GGA-PBEsol run on YSc2InN4 [I4/mmm], (100) surface, 11.6 Å film finished: mean nearest-neighbour (NN) spacing = 2.245 Å, vertical distance between the film's topmost and bottommost nuclei = 9.449 Å, closest atom–atom distance = 2.169 Å
r2SCAN meta-GGA run on Fe₂CoNi(110) slab [P4/mmm], thickness t = 6.0 Å finished: work function φ = 4.90 eV
rev-vdW-DF2 run on ordered Sn₀.₅Ge₀.₅S [Pmn2₁], Bi atom occupying a Sn lattice site, 25% Bi-doped finished: a-axis lattice constant = 3.800 Å, lattice parameter b = 11.02 Å, length of lattice vector c = 4.357 Å, average distance from the impurity site to the 3 nearest atoms = 2.816 Å, change in cell volume per atom = 0.224 %
HSE06 hybrid DFT run on Sb4S3Te3 [Cm] finished: computed band gap = 0.72 eV
GGA-PBEsol run on ZrGeO₄ (zirconium germanate) [I4₁/a], neutral missing O atom, 24-atom supercell finished: max. displacement of host atoms = 0.346 Å
rVV10 run on Al₅BN₆ [P6̄2m] finished: volume = 12.6 A^3/atom
PET-MAD-S 1.6 (machine-learned potential) run on Mo₂WC₃ [R32] finished: isotropic aggregate V_S = 4.029 km s⁻¹, Debye temperature from elastic constants = 608.8 K
PET-OMAD-S (machine-learned potential) run on B1 cesium chloride(001) slab, thickness t = 10.3 Å finished: γ_surf = 0.08 J/m²
GGA-PBEsol run on Mo₄GaSe₈ [F4̄3m], neutral Mo on the Se site (4-fold site), 26-atom supercell finished: net spin magnetisation per cell = 0.003 μB, highest spin moment of any atom = 0.001 μB
GGA-PBE run on InP (indium(III) phosphide), neutral missing P atom, 32-atom supercell finished: computed widest gap in the density of states around E_F = 0.818 eV, computed energy of the lowest unoccupied state relative to the highest occupied state = 0.000 eV [lab value: undoped InP (F-43m): band gap 1.35 eV (300 K)]
GGA-PBE run on rock-salt HfN [Fm-3m], (001) surface, 13.6 Å film finished: D(E) averaged from about 0.2 eV below to about 0.2 eV above E_F = 0.283 states/eV per atom
r2SCAN+D3(BJ) run on BaCu₂Ga(112̄0) slab [R3̄m], thickness t = 6.5 Å finished: work function φ = 3.02 eV
DFT-LDA run on PtCuSn₂(101̄0) slab [P3̄m1], thickness t = 10.6 Å finished: mean nearest-neighbour (NN) spacing = 2.617 Å, vertical distance between the film's topmost and bottommost nuclei = 9.192 Å, closest atom–atom distance = 2.583 Å
GGA-PBE run on AgPtNi₂Cd₃Sn₃ [Pm] finished: volume = 20.0 A^3/atom
WC run on FeCo2NiB4 [Amm2], neutral N interstitial, 24-atom cell finished: D(E) averaged from about 0.4 eV below to about 0.4 eV above E_F = 0.504 states/eV per atom, spin polarisation in the vicinity of the Fermi level = -5.90 %, net spin magnetisation per cell = 3.188 μB, highest spin moment of any atom = 1.009 μB
r2SCAN meta-GGA run on LaCu₂Sn₂ [P4/nmm], Sb atom occupying a Sn lattice site (5-fold site), 25% Sb-doped finished: D(E) averaged from about 0.4 eV below to about 0.4 eV above E_F = 0.284 states/eV per atom
GGA-PBEsol run on rutile titania(001) slab, thickness t = 5.9 Å finished: electron affinity χ = 4.08 eV [lab value: TiO2 (rutile, P42/mnm): electron affinity 3.9 eV (approximate)]
SCAN run on RuNiSi₄ [P4/mmm], neutral missing Ni atom, 24-atom supercell finished: D(E) averaged from about 0.4 eV below to about 0.4 eV above E_F = 0.368 states/eV per atom
PBE+D3(BJ) run on HfSSe [P3m1], neutral missing Se atom (site 2 of 3), 36-atom supercell (remark: doubtful: the moment doesn't fit the electron count, so bands are partly filled on this k-mesh) finished: net spin magnetisation per cell = 1.697 μB, highest spin moment of any atom = 0.203 μB
SevenNet-l3i5 (machine-learned potential) run on Zr₃N₄ (zirconium(IV) nitride) [I4₁/amd], Si atom occupying a N lattice site, 1 out of 16 finished: substitution energy E_sub = 3.17 eV
GGA-PBE run on Si2SeS3 [C2] finished: bulk elastic modulus = 23 GPa
revPBE run on AlCu [P4/mmm], neutral Al vacancy, 32-atom cell, Cu-rich (remark: doubtful: it includes the strain energy of another functional's geometry) finished: E_f = 0.13 eV
GGA-PBEsol run on W₂MoSi₆(001) slab [C222], thickness t = 13.2 Å finished: γ_surf = 2.26 J/m²
r2SCAN meta-GGA run on Nb₂TiMoS₈ [Pm] finished: D(E) averaged from about 0.4 eV below to about 0.4 eV above E_F = 0.551 states/eV per atom
MS2 run on Hf₅ZrN₆ [C2/m], O atom occupying a N lattice site (site 2 of 2), 16.7% O-doped finished: D(E) averaged from about 0.4 eV below to about 0.4 eV above E_F = 0.326 states/eV per atom
GGA-PBE run on Bi2O2Se [I4/mmm], As substituting for Se, 1 in 5 finished: highest spin moment of any atom = 0.229 μB
HSE06 hybrid DFT run on CoIrCl6, Mo substituting for Ir in a sheet, 1 in 4 finished: computed widest gap in the density of states around E_F = 1.878 eV, computed energy of the lowest unoccupied state relative to the highest occupied state = 1.878 eV, net spin magnetisation per cell = 3 μB, highest spin moment of any atom = 2.001 μB
GGA-PBEsol run on ordered In₀.₅Ga₀.₅As₀.₅Sb₀.₅(112̄0) slab [P3m1], thickness t = 8.6 Å finished: electron affinity χ = 3.90 eV
WC run on β-tin silicon [I4₁/amd], In at a substitutional site, 6.25% In-doped (remark: doubtful) finished: D(E) averaged from about 0.4 eV below to about 0.4 eV above E_F = 0.335 states/eV per atom
GGA-PBEsol run on ordered Hf₀.₂₅Zr₀.₅Ti₀.₂₅O₂ [C222], vanadium atom occupying a Zr lattice site, 16.7% V-doped finished: net spin magnetisation per cell = 1 μB, highest spin moment of any atom = 0.718 μB
BLYP run on Mg₄ZrN₄ [P4̄3m] finished: computed widest gap in the density of states around E_F = 2.701 eV, computed energy of the lowest unoccupied state relative to the highest occupied state = 2.701 eV
PET-OMat-S (machine-learned potential) run on BaLa₂Cl₈ [C2/m] finished: volume = 27.8 A^3/atom